Within HSE06 (relaxed in HSE06), self-trapped holes (a peroxide at charge +2) in amorphous InGaZnO4 (cooled at 3 K/ps) (on atoms within a few Å of an O site at the top of the valence band, originally bonded to Zn at 1.89 Å, Zn at 1.94 Å, Zn at 1.99 Å, Zn at 2.10 Å) (remark: a learned potential made the glass; not checked against measurements, and a related check on crystals missed; one site in one model; a lower form of another sort isn't counted) is found to have a (+1/+2) thermodynamic transition level below the conduction band edge of 0.73 eV, a (0/+1) thermodynamic transition level below the conduction band edge of 2.23 eV, a (+1/+2) thermodynamic transition level above the valence band edge of 1.84 eV and a (0/+1) thermodynamic transition level above the valence band edge of 0.34 eV.

Within HSE06 (relaxed in HSE06), interstitial O in amorphous In-Ga-Zn-O with an In:Ga:Zn atomic ratio of 1:3:6 (averaged over sites) (remark: a learned potential made the glass; not checked against measurements, and a related check on crystals missed; the RPA puts such levels lower in energy) is found to have a (-2/0) thermodynamic transition level below the conduction band edge of 1.20 eV.